Computed values

Crystal; Symmetry; Functional; Polycrystalline shear modulus in the Voigt-Reuss-Hill approximation [GPa]; Young's modulus (Voigt–Reuss–Hill average) [GPa]; Maximum phonon frequency at Γ (simulation cell) [1/cm]; Energy relative to the composition-weighted average of In3Al2N3P2 and In3Al2As3P2 in their Cm forms [meV atom⁻¹]; VRH Poisson's ratio; Longitudinal acoustic velocity (polycrystalline average) [km s⁻¹]
Al2In3As2NP2; Cm, monoclinic; PET-OMAD-S (machine-learned potential); 35.40; 91.53; 668.9; 0.786; 0.293; 5.028